Simulation summary

(10$\bar{1}$2)-oriented MgZnBi surface (space group P$\bar{3}$m1, #164)
functional: r2SCAN+rVV10
E$_{surf}$: 0.5 J/m2

Sb2F5 (space group Cmmm)
functional: r2SCAN+rVV10
heat of formation: -2.1 eV per atom

Hf2TiO6 (space group Pbcn)
functional: r²SCAN
heat of formation: -3.6 eV per atom

FePdPt2 (space group P4/mmm)
functional: r²SCAN
cell volume per atom: 15 A^3/atom